First-principles data

At the PET-MAD-S 1.6 (machine-learned potential) level, trigonal CNbTa(11-20) (P3m1, no. 156) (thickness t = 4.7 Å) shows a surface energy per unit area of 3.48 J m⁻².
At the PET-OMat-S (machine-learned potential) level, rhombohedral CaGeSi(11-20) (R3m, no. 160) (thickness t = 5.8 Å) shows a surface energy per unit area of 0.80 J m⁻².